Simulation summary

gaseous N2H2, name: diazene by ωB97X-D3(BJ) → harmonic wave number ν̃ of vibration 1 of 6 in order of increasing energy 1358 cm^-1, harmonic wave number ν̃ of vibration 2 of 6 in order of increasing energy 1363 cm^-1, harmonic wave number ν̃ of vibration 3 of 6 in order of increasing energy 1614 cm^-1, harmonic wave number ν̃ of vibration 4 of 6 in order of increasing energy 1706 cm^-1, harmonic wave number ν̃ of vibration 5 of 6 in order of increasing energy 3292 cm^-1, harmonic wave number ν̃ of vibration 6 of 6 in order of increasing energy 3319 cm^-1
hydroxylated α-Al2O3(0001), with 15.3 bridging OH per nm², band of the O-H stretch of hydrogen-bonded OH bonded to two Al (one mode per cell) at the reacting site after the step O-H* + SiCl4 → O-SiCl3* + HCl, 1.4 nm² cell by DFT-PBEsol (remark: such values missed their lab check in r2SCAN+rVV10; the product may have lower forms) → harmonic normal-mode frequency 3603 cm^-1
clean Si0.5Ge0.5(001)-2×1, band of the Ge-H stretch of GeH3 bonded to Si (one mode per cell) at the reacting site after the step GeH4(g) → GeH3* + H* (at the two atoms of one dimer (bare Si and bare Si)), slab model with a cell area of 2.5 nm² by DFT-PBEsol (remark: the product may have lower forms) → harmonic normal-mode frequency 2082 cm^-1
α-cristobalite SiO2(101) surface with 4.9 single silanol groups per nm², band of the antisymmetric Mo-Cl stretch of Cl bonded to Mo (the higher in wavenumber of 2 such; one mode per cell) at the reacting site before the step O-MoCl4* + H2O + H2O → O-MoCl3(OH)* + HCl + H2O (earlier: MoCl5 binds at O-H and loses Cl as HCl), slab model with a cell area of 1.6 nm² by rev-vdW-DF2 (remark: such values missed their lab check in r2SCAN+rVV10) → harmonic normal-mode frequency 423 cm^-1
monoclinic HfO2, complex of O-site C and Hf-site Y, charge +3, at a 3-fold site of O, C1 symmetry, local vibrational mode: the highest of 2, mainly a stretch of O-C by PBEsol at r2SCAN's lattice (remark: its lab check passed, but had no case like this) → mode frequency (harmonic) 1382 cm^-1
Si, B on a lattice site, charge -1, Td symmetry, local vibrational mode: the only one, 3-fold degenerate by RPBE at r2SCAN's lattice → harmonic vibrational frequency (64-site supercell, single k-point) 624 cm^-1
β-Si3N4(0001) with 6.0 NH2 and 6.0 NH per nm², band of the symmetric C-H stretch of CH3 bonded to N (4 modes per cell) at the reacting site after the step N-H* + Hf(NMe2)4 → N-Hf(NMe2)3* + HNMe2, 1.5 nm² cell by DFT-PBEsol (remark: such values missed their lab check in r2SCAN+rVV10; the product may have lower forms) → intensity-weighted band center in the harmonic approximation 2836 cm^-1
4H-SiC (P63mc), complex of C-site P and interstitial O, 4H polytype, charge -1, Cs symmetry, further mode above the host's phonon bands: the highest of 2, largest on a C with 4 Si as neighbours by DFT-r2SCAN (remark: the structure may be metastable in r2SCAN) → mode frequency (harmonic) 984 cm^-1